Computed values

With PBEsol, we obtain for MoPt4 [I4/mmm] a formation energy from the elements of -0.21 eV atom⁻¹.
With rev-vdW-DF2, we obtain for the point defect Pt_Cu (site 1 of 3) in Ca4Cu3Al [Pmm2] (substituted fraction x = 1/12) a density of states within about 0.4 eV of the Fermi energy of 0.641 states/eV per atom.